Cu2HgSiSeSTe2 (Cm) by PBEsol -> E_form -0.19 eV atom⁻¹